* Sr2CoRhO6 (C2/m): r²SCAN+U volume per atom 12 Å3/atom
* LiMnCl4 (Fdd2): r²SCAN+U+rVV10 volume per atom 21 Å3/atom
* YRuCuP2 (P4/nmm), spin polarisation off: DFT (r2SCAN) volume per atom 16 Å3/atom
* ErPdSn2 (Cmcm): DFT (PBE) volume per atom 23 Å3/atom
* Nb2Ni3Al (R-3m): DFT (r2SCAN) volume per atom 13 Å3/atom
* Lu3O4I (R-3m): DFT (PBE) volume per atom 17 Å3/atom
* LiSi2N3 (P6_1): DFT (r2SCAN) volume per atom 10 Å3/atom
* CuRuO3 (C2): DFT (r2SCAN) volume per atom 10 Å3/atom